Hf<sub>2</sub>BBi<sub>2</sub> (R-3m) by r2SCAN → formation energy from the elements -0.46 eV atom⁻¹
La6Rh5 (Amm2) by r2SCAN → formation energy from the elements -0.72 eV atom⁻¹
CuCdSCl (Pmmn) by r2SCAN+rVV10 → formation energy from the elements -0.71 eV atom⁻¹
Ba4La2Cu5TaO14 (P4/mbm) by PBEsol → formation energy from the elements -2.22 eV atom⁻¹
TiMo<sub>6</sub>S<sub>14</sub>Cl<sub>12</sub> (R-3m) by r2SCAN+D4 → formation energy from the elements -1.01 eV atom⁻¹
NaBa<sub>3</sub>Cu<sub>2</sub>Se<sub>3</sub>F<sub>3</sub> (Pmmn) by HSE06 → formation energy from the elements -2.31 eV atom⁻¹
Na<sub>2</sub>Pb<sub>2</sub>(SO<sub>4</sub>)<sub>3</sub> (I2<sub>1</sub>3) by r2SCAN → formation energy from the elements -1.70 eV atom⁻¹
Mg<sub>2</sub>TaN<sub>3</sub> (C2/m) by HSE06 → formation energy from the elements -1.18 eV atom⁻¹
CsPt4Si4 (I4/m) by r2SCAN → formation energy from the elements -0.67 eV atom⁻¹
Ir<sub>5</sub>Ge<sub>3</sub> (Pbam) by r2SCAN → formation energy from the elements -0.10 eV atom⁻¹
Mn2Pd5In (Pbam) by r2SCAN → formation energy from the elements -0.53 eV atom⁻¹
MgBe<sub>2</sub>S<sub>3</sub> (R3m) by HSE06 → formation energy from the elements -1.19 eV atom⁻¹
Bi<sub>2</sub>Zr<sub>9</sub>N<sub>6</sub> (P-62m) by r2SCAN → formation energy from the elements -1.31 eV atom⁻¹
Rb<sub>3</sub>Ta<sub>5</sub>O<sub>14</sub> (P-62m) by r2SCAN → formation energy from the elements -2.95 eV atom⁻¹
Ta<sub>2</sub>N<sub>3</sub> (Cmcm) by r2SCAN → formation energy from the elements -1.19 eV atom⁻¹
KLa<sub>2</sub>Y<sub>2</sub>In<sub>2</sub>N<sub>3</sub> (R-3m) by r2SCAN → formation energy from the elements -1.10 eV atom⁻¹
NaLiNi<sub>2</sub>Ga<sub>3</sub> (R3m) by r2SCAN → formation energy from the elements -0.25 eV atom⁻¹
HfCd (P4/nmm) by r2SCAN → formation energy from the elements -0.10 eV atom⁻¹
Pa<sub>3</sub>Ge (Pm-3m) by r2SCAN → formation energy from the elements -0.32 eV atom⁻¹
CuSe2O5 (C2/c) by r2SCAN+U+rVV10 → formation energy from the elements -0.85 eV atom⁻¹
Zr<sub>15</sub>Ni<sub>16</sub>Sn<sub>14</sub>Sb<sub>2</sub> (Cm) by r2SCAN → formation energy from the elements -0.70 eV atom⁻¹
Ac2O2Te (I4/mmm) by r2SCAN → formation energy from the elements -3.28 eV atom⁻¹
CsSc<sub>4</sub>Fe<sub>2</sub>Te<sub>2</sub> (P4/mmm) by r2SCAN → formation energy from the elements -0.67 eV atom⁻¹
NaY<sub>11</sub>Zr<sub>3</sub>TcO<sub>24</sub> (P1) by r2SCANh → formation energy from the elements -3.58 eV atom⁻¹